PBE+D3(BJ) gives a freestanding sheet of monoclinic BiSbSeTe2 [P2/m] (2L) a CBM depth below vacuum of 4.5 eV. LDA predicts that a freestanding sheet of rhombohedral MoAsF [R3m] (2L) (remark: doubtful) has a CBM depth below vacuum of 5.6 eV. r²SCAN+rVV10 gives a freestanding sheet of rhombohedral GeBi2Te4 [R-3m] (1-layer-thick film) a CBM depth below vacuum of 4.2 eV. r²SCAN+rVV10 gives the orthorhombic TiSiO4(100) surface [Cmmm] (slab thickness = 12.6 Å) a CBM depth below vacuum of 6.2 eV. PBEsol gives a freestanding sheet of MoO3-II [P21/m] (1-layer-thick film) a CBM depth below vacuum of 6.7 eV. Experimentally, MoO3 (Pnma) has an electron affinity of 6.4 eV. PBEsol gives a freestanding sheet of Mo4SeS5Te2 (remark: doubtful) a CBM depth below vacuum of 3.9 eV. PBE predicts that the trigonal ZnCdSeTe(11-20) surface [P3m1] (slab thickness = 4.4 Å) has a CBM depth below vacuum of 3.5 eV. r²SCAN+rVV10 predicts that a sheet of Sn2S3Se [Cm] (2 layers) (remark: doubtful) has a CBM depth below vacuum of 5.1 eV.